Within r2SCAN, Mn impurity in the (111) Σ7 twist grain boundary of FCC Cu (one solute atom per 1.16 nm²) (remark: this method missed its lab check) is found to have a solute segregation energy to the lowest-energy site from a substitutional site in bulk Cu (negative if bound) of -0.06 eV.
Within r2SCAN, Ta-site Y in amorphous TaN (mean over sites) (remark: not checked against measurements; a learned potential made the glass; other atoms move most in some hops; some hops don't start from their lowest state; sites were chosen for an easy hop of the host's atom) is found to have an activation barrier for a jump into an adjacent vacant Ta site of 0.18 eV and a vacancy-assisted diffusion activation energy measured from the Ta self-diffusion value (difference of migration barriers, less the binding to the vacancy) of -2.42 eV.
The reaction Ge-H* + Hf(NEtMe)4 → Ge-Hf(NEtMe)3* + HNEtMe (ligand exchange on a hydrogen-ended surface) on Ge(100)-(2×1), with one H on each dimer atom (1.28 nm² cell) was studied in transition-state theory on rev-vdW-DF2//r2SCAN+rVV10 (remark: not checked against measurements; a lower path may exist), where its log10(k/s⁻¹) from the adsorbed state at 100 °C equals 9.2, its log10(k/s⁻¹) from the adsorbed state at 200 °C equals 9.9, its log10(k/s⁻¹) from the adsorbed state at 300 °C equals 10.3 and its log10(k/s⁻¹) from the adsorbed state at 400 °C equals 10.6.
Within HSE06, O-site Br (Br_O) in alpha-quartz silicon dioxide (in its lowest form at each charge) (remark: not checked against measurements) is found to have a lowest principal value of the defect elastic dipole, q = +1, Fermi energy at the valence-band maximum (expansion positive) of 0.6 eV, a median eigenvalue of Pij for q = +1 and EF = Ev (positive = lattice expansion) of 2.8 eV and a largest principal value of the elastic dipole tensor in charge state +1 with the Fermi level at the VBM (positive for lattice expansion) of 9.7 eV.